Computed values

With mBEEF, we obtain for In<sub>2</sub>Ga<sub>2</sub>AsSb<sub>3</sub> [P4mm] a near-Fermi-level density of states (DOS, window half-width ≈ 0.2 eV) of 0.567 states/eV per atom.